First-principles data

r2SCAN+SOC predicts that Bi4Se4ICl3 (Pm) (remark: doubtful: it includes the strain energy of another functional's geometry) has an energy relative to the composition-weighted average of BiSeI and BiSeCl in their Pnma forms of 9.585 meV atom⁻¹.